Calculated properties

compound, method, remark, ΔE_r (each adsorbed species calculated separately) [eV]
CH3N(CH2)CH2CH2N(ads) → CH2N(CH2)CH2CH2N(ads) + H(ads) on CoSi2(110) with mixed Co/Si termination, r2SCAN+rVV10//rev-vdW-DF2, not checked against measurements, 0.19
reaction Cu(cyclo[CCHCHCHCH])* → Cu* + cyclo[CCHCHCHCH]* on Al/Cu-terminated η2-CuAl(001) (axes b < c < a), rev-vdW-DF2, this method puts whole depositions too far uphill, 0.02